DFT results

ZrSi3Ge4 in Amm2
functional: PBE
enthalpy of formation: 0.23 eV atom⁻¹

VCoP in Pnma
functional: PBE
enthalpy of formation: -0.85 eV atom⁻¹

Nb2CrSi6 in C222
functional: revPBE
enthalpy of formation: -0.41 eV atom⁻¹

HfZr3O8 in P-42m
functional: PBEsol
enthalpy of formation: -3.53 eV atom⁻¹